DFT results

- cubic SrSnS3 (Pm-3m, no. 221): r2SCAN-L electronic density of states near the Fermi level (within about 0.2 eV) 0.425 states/eV per atom
- monoclinic RuGe (C2/m, no. 12), uniaxially strained by +1% along [001]: DFT-PBEsol electronic density of states near the Fermi level (within about 0.2 eV) 0.739 states/eV per atom
- rhombohedral LiGe2 (R-3m, no. 166), uniaxially strained by +1% along [0001]: SCAN+rVV10 electronic density of states near the Fermi level (within about 0.2 eV) 0.339 states/eV per atom, mean carrier speed at the Fermi energy 7.014 10⁵ m/s
- monoclinic Cs4PtO4 (C2/m, no. 12), biaxial ε_∥ = +1.5%, (001) plane: DFT (r2SCAN) electronic density of states near the Fermi level (within about 0.2 eV) 1.267 states/eV per atom, E(ε) − E(0) 2.201 meV atom⁻¹, average in-plane normal stress (+ tensile, − compressive) 0.953 GPa
- Pt3RuNi4 (Pmm2): DFT (r2SCAN) electronic density of states near the Fermi level (within about 0.2 eV) 1.135 states/eV per atom, DOS spin polarization near E_F -33.92 %, highest spin moment of any atom 0.899 μB
- W2B (I4/mcm), -2.25% uniaxial strain along [001], other dimensions held: DFT (r2SCAN) electronic density of states near the Fermi level (within about 0.2 eV) 0.541 states/eV per atom, E(ε) − E(0) 11.36 meV atom⁻¹, uniaxial tensile stress (negative in compression) -13.37 GPa
- cubic TaNiCo4 (F-43m, no. 216): DFT-PBEsol (remark: doubtful) electronic density of states near the Fermi level (within about 0.2 eV) 1.730 states/eV per atom
- rhombohedral MgPt4Ga3 (R-3m, no. 166), at 8 GPa: hybrid DFT (HSE06) electronic density of states near the Fermi level (within about 0.2 eV) 0.200 states/eV per atom
- Hf2Nb3MoC4 (P3m1): DFT (r2SCAN) (remark: doubtful: the average over energy may be far from the value at the Fermi level itself, and can even change the other way) electronic density of states near the Fermi level (within about 0.2 eV) 0.663 states/eV per atom
- tetragonal ScPtAu2 (P4/mmm, no. 123): DFT-PBEsol electronic density of states near the Fermi level (within about 0.2 eV) 0.807 states/eV per atom, mean carrier speed at the Fermi energy 3.116 10⁵ m/s
- MgTi4N5 (Immm): rev-vdW-DF2 electronic density of states near the Fermi level (within about 0.2 eV) 0.323 states/eV per atom
- hexagonal CuCN2 (P63/mmc, no. 194): TASK electronic density of states near the Fermi level (within about 0.2 eV) 0.704 states/eV per atom